* hexagonal ZrTiInC (P-6m2), neutral indium-site vacancy (VIn) (next to 6 In and 6 Zr), supercell of 32 atoms: LAK mean density of states in a window of roughly ±0.4 eV centred on E_F 0.378 states/eV per atom
* orthorhombic TaW3S8 (Pmm2), neutral sulfur-site vacancy (VS) (site 4 of 4), supercell of 24 atoms: DFT-PBE mean density of states in a window of roughly ±0.4 eV centred on E_F 0.257 states/eV per atom
* hexagonal ordered Ta0.5Nb0.5N (P-6m2), neutral interstitial oxygen (O_i), supercell of 36 atoms: RPBE mean density of states in a window of roughly ±0.4 eV centred on E_F 0.074 states/eV per atom
* orthorhombic Li7Pb2 (Cmmm): r²SCAN+rVV10 mean density of states in a window of roughly ±0.4 eV centred on E_F 0.172 states/eV per atom